First-principles data

| Compound | Space group | Method | Bulk elastic modulus [GPa] |
|---|---|---|---|
| CuLa8Li3Nb4O24 | P-1, triclinic | r2SCAN meta-GGA | 111 |
| B2BeIr5Mg2 | P4/mbm, tetragonal | r2SCAN meta-GGA | 239 |